Simulation summary

Task: estimate the r2SCAN+rVV10 result for an unsupported (100) nanosheet of 5 cation layers taken from cubic rock-salt AlN (Fm-3m) (clean surface) (remark: not checked against measurements).
Answer: average Bader charge per cation in cation layer 1 from each surface, both sides averaged 2.44 e, average Bader charge per cation in cation layer 2 from each surface, both sides averaged 2.47 e and average Bader charge per cation in cation layer 3 from each surface, both sides averaged 2.47 e